First-principles data

* BiNi12Sn3 (P4/mmm): PET-OMat-S (machine-learned potential) bulk modulus 158 GPa
* Cl6Fr2Ni (Fm-3m): PET-MAD-S 1.6 (machine-learned potential) volume 30 Å³ per atom
* In2Mg6Rh (P31m): HISS (remark: doubtful) DOS within ~0.4 eV of E_F 0.310 states/eV per atom
* spinel NiRh2S4: MS2 calculated electronic band gap 0.0 eV
* MgVI4, neutral I-on-V antisite in a sheet, 36-atom cell: HSEsol electron affinity χ 5.1 eV
* ordered Cs0.5Na0.5MgSb (P4mm), Sn-on-Sb substitution (SnSb) (site 2 of 2), 1-in-8 replacement: DFT-r2SCAN ΔE_sub 1.7 eV
* Al4As5Sc2Se (C2): DFT-PBEsol volume 19 Å³ per atom
* (111)-oriented BNi6Sc2 surface (Fm-3m), 13.0-Å-thick slab: DFT-r2SCAN DOS within ~0.2 eV of E_F 0.426 states/eV per atom
* (100)-oriented GaIn2Zr surface (I4/mmm), 6.1-Å-thick slab: mTASK DOS within ~0.2 eV of E_F 0.441 states/eV per atom
* (010)-oriented O4PdSr2 surface (Pbam), 14.6-Å-thick slab: HISS+SOC calculated electronic band gap 3.0 eV
* (11-20)-oriented CuFeSb surface (R3m), 4.1-Å-thick slab: SOGGA (remark: doubtful: it includes the strain energy of another functional's geometry) surface formation energy 1.4 J/m²
* (100)-oriented ordered Ga0.2Al0.8N surface (I-4), 7.0-Å-thick slab: DFT-HSE06 calculated electronic band gap 1.6 eV